BeSiB2O6 (P1) / hybrid DFT (HSE06) / enthalpy of formation: -2.61 eV per atom
Ru3PrSi2 (P6/mmm) / DFT (PBE) / enthalpy of formation: -0.61 eV per atom
CdTl2GeTe4 (I-42m) / r²SCAN+rVV10 / enthalpy of formation: -0.33 eV per atom
YPtAl (Pnma) / DFT (PBE) / enthalpy of formation: -1.16 eV per atom
PbSrP2Se6 (Pc) / r²SCAN+rVV10 / enthalpy of formation: -0.78 eV per atom
CdLi2Cl4 (P2_1/m) / r²SCAN+rVV10 / enthalpy of formation: -1.79 eV per atom
Nb3B2H3 (Pmmn) / DFT (r2SCAN) / enthalpy of formation: -0.49 eV per atom
Sm3CBi (Pm-3m), spin polarisation off / DFT (r2SCAN) / enthalpy of formation: -0.63 eV per atom
Sc2RhIn8 (P4/mmm) / DFT (r2SCAN) / enthalpy of formation: -0.44 eV per atom
Sn2InCo3 (P6/mmm) / DFT (r2SCAN) / enthalpy of formation: 0.06 eV per atom
GdCoSi2 (Cmcm) / DFT (PBE) / enthalpy of formation: -0.78 eV per atom
ordered LiCd0.5Zn0.5P (P3m1) / r²SCAN+rVV10 / enthalpy of formation: -0.53 eV per atom